{"formula": "pyridine adsorbed on Ge(111), with one Cl on each top Ge atom", "case": "associative (non-dissociative) adsorption at 0.80 nm⁻²", "xc": "r²SCAN+rVV10", "d_min(N_ads···Cl_surf), nonbonded [Å]": 3.14}